Calculated properties

According to OFR2, Ta2PdAu3 (space group P4mm) has a formation energy of -0.14 eV per atom.
According to r²SCAN, Hg2ZnSe2Te (space group I-4m2) has a formation energy of -0.39 eV per atom.
According to PET-OMat-S (machine-learned potential), ZrNiAs (space group P63/mmc) has a formation energy of -0.87 eV per atom.
At the HSE level, Ti3Ir2Ga3 (space group P-62m) (remark: doubtful: it includes the strain energy of another functional's geometry) shows a formation energy of -0.79 eV per atom.
According to LAK, LaYSn2 (space group Amm2) has a formation energy of -0.74 eV per atom.
At the DFT-LDA level, BaLaMg2 (space group P4/mmm) shows a formation energy of -0.02 eV per atom.
At the DFT-LDA level, LiSr2LaSe4 (space group P2/m) shows a formation energy of -1.88 eV per atom.
According to r²SCAN, ordered Pt2Ge0.5Si0.5 (space group P4/mmm) has a formation energy of -0.60 eV per atom.
At the GGA-PBEsol level, Tl2Au4SbBi (space group Fmmm) shows a formation energy of 0.01 eV per atom.
According to HSE06+D3(BJ), SbS2 (space group C2/m) has a formation energy of -0.35 eV per atom.
At the HSE level, Ra2LaFeO6 (space group Fm-3m) (remark: not the ground state) shows a formation energy of -2.32 eV per atom.
At the RPA@r²SCAN level, Y2ZnAl (space group P4/mmm) shows a formation energy of -0.46 eV per atom.
At the r²SCAN level, Li6PO5Br (space group F-43m) shows a formation energy of -2.39 eV per atom.
According to OFR2, AgAuZnSiTe4 (space group I-4) has a formation energy of -0.12 eV per atom.
At the PET-OMat-S (machine-learned potential) level, CoGe2 (space group P-62m) shows a formation energy of 0.02 eV per atom.
At the WC level, Ba2ZrPtO6 (space group Fm-3m) (remark: doubtful: it includes the strain energy of another functional's geometry) shows a formation energy of -2.52 eV per atom.
According to HSE, CdHg2BeS4 (space group Cm) has a formation energy of -0.55 eV per atom.
At the r²SCAN level, CaCu2S2 (space group P-3m1) shows a formation energy of -1.12 eV per atom.
According to RPA@r²SCAN, ScPtAs (space group F-43m) has a formation energy of -1.17 eV per atom.
At the GGA-PBEsol level, Mg2Sc3Ag (space group P4/mmm) shows a formation energy of -0.12 eV per atom.
At the PET-MAD-S 1.6 (machine-learned potential) level, Cu2InBSe4 (space group I-4) shows a formation energy of -0.36 eV per atom.
According to HSE, LiScTe2 (space group P-3m1) (remark: doubtful: it includes the strain energy of another functional's geometry) has a formation energy of -1.40 eV per atom.
According to HSE, AlGeS2 (space group R-3m) (remark: doubtful: it includes the strain energy of another functional's geometry) has a formation energy of -0.58 eV per atom.
At the GGA-PBEsol level, AlB2-type TiB2 shows a formation energy of -1.13 eV per atom. In experiments on it, the formation enthalpy is -323.8 kJ/mol (298 K).